| Crystal | Space group | Case | Theory | Remark | Result | measured |
|---|---|---|---|---|---|---|
| Li4Mg2Cd2BiSb3 | Fmm2 | - | PET-MAD-S 1.6 (machine-learned potential) | - | aggregate shear-wave velocity V_S 2.329 km/s; Debye temperature from elastic constants 262.5 K | - |
| IrRhPt10 | I4/mmm, #139 | biaxially strained by +3% in the (001) plane, cell otherwise fixed | HSE | - | computed band gap 0.0 eV | - |
| YScSi2O7 | C2, #5 | - | rev-vdW-DF2 | - | computed band gap 4.7 eV | - |
| ZrNi3B | Pm-3m, #221 | - | HSE | - | near-Fermi-level density of states (DOS, window half-width ≈ 0.2 eV) 0.587 states/eV per atom | - |
| AgTlS | P4/nmm, #129 | - | r2SCAN+rVV10 | - | harmonic mean of the directional hole effective masses 0.663 m₀ | - |
| K2CdThTe2S2 | P2/m | - | r²SCAN | - | mean bond length at the Te site for 3-fold coordination 3.006 Å; mean bond length at the S site for 3-fold coordination 2.978 Å | - |
| Ga3AlAsSb3 | P3m1 | - | WC | - | near-Fermi-level density of states (DOS, window half-width ≈ 0.2 eV) 0.038 states/eV per atom | - |
| SrFe2SiP | I4mm | - | PBEsol+DMFT | - | largest long-lived d-shell local moment in the paramagnetic state 0.282 μB; largest instantaneous d-electron local moment 1.688 μB; ratio of the quasiparticle effective mass to the band mass 1.398 | - |
| MgCd3O4 | P-43m, #215 | - | HSE | - | computed band gap 1.8 eV | - |
| GaInS2 | R3m, #160 | - | GGA-PBEsol | - | C44 20.62 GPa; Hill-averaged Poisson ratio 0.284; longitudinal acoustic velocity (polycrystalline average) 4.040 km/s; aggregate shear-wave velocity V_S 2.219 km/s; Debye temperature from elastic constants 266.8 K | - |
| MgCu5 | P-62m, #189 | - | GGA-PBEsol | - | bulk elastic modulus 117 GPa | - |
| Sr2AgAuCo2Si4 | C222, #21 | - | LDA | - | near-Fermi-level density of states (DOS, window half-width ≈ 0.2 eV) 0.768 states/eV per atom; spin polarization P close to the Fermi level -23.48 %; maximum local spin moment 0.838 μB | - |
| BSi2As | I-42d | at 3 GPa | vdW-DF3-opt2 | - | computed band gap 0.0 eV | - |
| Hf2GaP | Cmcm | - | HSE | without LO-TO splitting | highest phonon wavenumber at q = 0 (without LO–TO splitting) 413 cm⁻¹ | - |
| Hg2SeTe | P3m1, #156 | - | LDA | - | V/N 31 Å3/atom | - |
| Hg3STeSe | Cc, #9 | - | r²SCAN | - | Γ-point frequency of the computational cell's topmost phonon branch 246.5 cm⁻¹; ΔE_mix vs. Cc Hg3SSe2 and Cc Hg3STe2 2.839 meV/atom | - |
| Ti2NbGe6 | C222, #21 | - | r²SCAN | - | computed band gap 0.0 eV | - |
| Hf4Sn2Bi3Sb3 | Fmm2, #42 | - | HSE03 | - | V/N 25 Å3/atom | - |
| MgGa2SnAs4 | I-42m, #121 | - | TM | - | V/N 25 Å3/atom | - |
| Sc4TiN4 | I4/m, #87 | - | r²SCAN | - | ΔE_f -1.9 eV/atom | - |
| LuCoC2 | Amm2, #38 | - | r2SCAN+rVV10 | - | near-Fermi-level density of states (DOS, window half-width ≈ 0.4 eV) 0.389 states/eV per atom | - |
| w-BN | P63mc | +0.5% biaxial strain in the (11-20) plane | revM11 | - | computed band gap 11.9 eV | unstrained BN (phase not stated): band gap = 6.0 eV (indirect) |
| Ti5Pb | Cmmm, #65 | - | GGA-PBEsol | - | ΔE_f -0.1 eV/atom | - |
| Hf3TiC2N2 | Cmmm, #65 | - | LDA | - | near-Fermi-level density of states (DOS, window half-width ≈ 0.2 eV) 0.275 states/eV per atom | - |
| KSr3Zn2 | P4mm, #99 | - | GGA-PBEsol | - | computed band gap 0.0 eV | - |
| SrCaO4 | C2, #5 | - | r²SCAN | - | harmonic mean of the directional hole effective masses 1.586 m₀ | - |
| CrB-type YSi | - | - | GGA-PBEsol | - | V/N 21 Å3/atom | - |
| B5N4As | I-4 | - | TASK | doubtful | effective mass of electrons 0.34 m₀ | - |
| SrPdP | I41md, #109 | uniaxial strain ∥ [100]: -1.5% | GGA-PBEsol | - | minimum optical phonon frequency ω_min at the Γ point (imaginary modes negative) 103.2 cm⁻¹ | - |
| ZnIn3AsTe4 | P1, #1 | - | PBEsol+D3 | - | computed band gap 0.7 eV | - |
| Ti2GeC | R3m, #160 | - | HSE | - | computed band gap 0.0 eV | Ti2GeC (MAX phase): band gap = 0 eV (metallic, no gap) |
| CuGe2Bi3 | Imm2, #44 | - | GGA-PBEsol | - | Debye temperature from elastic constants 147.6 K | - |